Simulation summary

Compound & Symmetry & measured & Theory & Result \\
\hline
rhombohedral Ga$_{3}$BP$_{4}$ & R3m & - & GFN1-xTB (tight binding) & isotropic shear modulus μ (Hill approximation) 40.06 GPa; E$_{VRH}$ 103.5 GPa; C$_{11}$ 131.9 GPa; C$_{12}$ 62.57 GPa; C$_{13}$ 46.23 GPa; C$_{33}$ 174.1 GPa \\
orthorhombic PbGe$_{9}$ & Imm2 & - & PET-OMat-S (machine-learned potential) & isotropic shear modulus μ (Hill approximation) 33.73 GPa; E$_{VRH}$ 82.80 GPa \\
In3Ga2AlN6 & P3m1 & - & PET-OMat-S (machine-learned potential) & isotropic shear modulus μ (Hill approximation) 74.48 GPa; E$_{VRH}$ 189.9 GPa; C$_{11}$ 241.0 GPa; C$_{12}$ 90.58 GPa; C$_{13}$ 78.00 GPa; C$_{33}$ 293.4 GPa \\
orthorhombic FeCo$_{2}$Pd & Pmm2 & - & MACE-MPA-0 (machine-learned potential) & isotropic shear modulus μ (Hill approximation) 62.20 GPa; E$_{VRH}$ 165.6 GPa; VRH Poisson's ratio 0.332; longitudinal sound speed in the polycrystalline material 5.168 km s⁻¹; shear sound speed (polycrystalline) 2.595 km s⁻¹; Debye temperature derived from elastic moduli 372.4 K \\
tetragonal NiCu$_{2}$Li & P4/mmm & - & PET-OMat-S (machine-learned potential) & isotropic shear modulus μ (Hill approximation) 43.40 GPa; E$_{VRH}$ 115.0 GPa; C$_{11}$ 141.9 GPa; C$_{12}$ 76.56 GPa; C$_{13}$ 104.1 GPa; C$_{33}$ 133.6 GPa \\
zinc-blende Si$_{0.5}$Ge$_{0.5}$ & - & - & SevenNet-l3i5 (machine-learned potential) & isotropic shear modulus μ (Hill approximation) 39.86 GPa; E$_{VRH}$ 102.4 GPa; C$_{11}$ 122.7 GPa; C$_{12}$ 57.28 GPa; C$_{44}$ 45.48 GPa; VRH Poisson's ratio 0.284 \\
rhombohedral CuCNSe & R3m & - & MACE-MPA-0 (machine-learned potential) & isotropic shear modulus μ (Hill approximation) 9.66 GPa; E$_{VRH}$ 27.07 GPa; C$_{11}$ 50.63 GPa; C$_{12}$ 32.63 GPa; C$_{13}$ 33.69 GPa; C$_{33}$ 154.2 GPa \\
tetragonal La$_{2}$RuAl$_{8}$ & P4/mmm & - & MACE-MPA-0 (machine-learned potential) & isotropic shear modulus μ (Hill approximation) 58.76 GPa; E$_{VRH}$ 141.6 GPa; C$_{11}$ 162.0 GPa; C$_{12}$ 36.94 GPa; C$_{13}$ 43.81 GPa; C$_{33}$ 146.4 GPa \\
hcp Fe & P6$_{3}$/mmc & Fe (Im-3m): shear modulus 82 GPa (polycrystal, electrolytic), Young's modulus 210 GPa (99% Fe) & MEAM (force field) & isotropic shear modulus μ (Hill approximation) 46.79 GPa; E$_{VRH}$ 128.8 GPa; C$_{11}$ 234.6 GPa; C$_{12}$ 157.8 GPa; C$_{13}$ 124.4 GPa; C$_{33}$ 281.9 GPa \\
Co3IrSi4 & R3 & - & GFN1-xTB (tight binding) & isotropic shear modulus μ (Hill approximation) 62.00 GPa; E$_{VRH}$ 165.9 GPa; C$_{11}$ 258.6 GPa; C$_{12}$ 136.2 GPa; C$_{13}$ 130.6 GPa; C$_{33}$ 231.9 GPa \\
tetragonal Ga$_{4}$Sb$_{2}$AsP & P$\bar{4}$2m & - & PET-MAD-S 1.6 (machine-learned potential) & isotropic shear modulus μ (Hill approximation) 36.40 GPa; E$_{VRH}$ 90.36 GPa; C$_{11}$ 91.25 GPa; C$_{12}$ 41.68 GPa; C$_{13}$ 41.44 GPa; C$_{33}$ 92.40 GPa \\
CdZnS2 & P3m1 & - & PBEsol & isotropic shear modulus μ (Hill approximation) 23.46 GPa; E$_{VRH}$ 63.12 GPa; C$_{11}$ 96.64 GPa; C$_{12}$ 52.36 GPa; C$_{13}$ 47.18 GPa \\
rhombohedral Al$_{4}$NPAs$_{2}$ & R3m & - & PET-OMat-S (machine-learned potential) & isotropic shear modulus μ (Hill approximation) 31.70 GPa; E$_{VRH}$ 84.09 GPa; C$_{11}$ 111.9 GPa; C$_{12}$ 70.66 GPa; C$_{13}$ 45.89 GPa; C$_{33}$ 184.8 GPa \\
rhombohedral Be$_{2}$Zn$_{3}$Se$_{2}$Te$_{3}$ & R3m & - & PET-OMAD-S (machine-learned potential) & isotropic shear modulus μ (Hill approximation) 28.61 GPa; E$_{VRH}$ 73.60 GPa; C$_{11}$ 97.18 GPa; C$_{12}$ 36.89 GPa; C$_{13}$ 33.20 GPa; C$_{33}$ 117.1 GPa \\
trigonal In$_{2}$Ga$_{3}$AlN$_{6}$ & P3m1 & - & SevenNet-0 (machine-learned potential) & isotropic shear modulus μ (Hill approximation) 70.68 GPa; E$_{VRH}$ 185.2 GPa; C$_{11}$ 262.1 GPa; C$_{12}$ 119.9 GPa; C$_{13}$ 99.21 GPa; C$_{33}$ 300.6 GPa \\
trigonal ordered Ge$_{0.25}$Si$_{0.75}$ & P3m1 & - & PBEsol & isotropic shear modulus μ (Hill approximation) 58.78 GPa; E$_{VRH}$ 144.1 GPa; C$_{11}$ 176.4 GPa; C$_{12}$ 50.15 GPa; C$_{13}$ 33.49 GPa \\